{"compound": "ScPdSi", "system": "(11-20) film, about 11 Å thick (on the ordered crystal's own axes), with Ni for the outermost Pd", "method": "r2SCAN", "work function [eV]": 4.2}
{"compound": "Hf2TaSi2(100) slab", "space_group": "P4/mbm", "system": "6.8 Å film", "method": "HSE06", "work function [eV]": 3.9}
{"compound": "Mg3TaPd4(110) slab", "space_group": "P4/mmm", "system": "4.1 Å film", "method": "HSE06", "work function [eV]": 4.0}
{"compound": "PdAu8(110) slab", "space_group": "I4/mmm", "system": "12.2 Å film", "method": "WC", "work function [eV]": 5.1}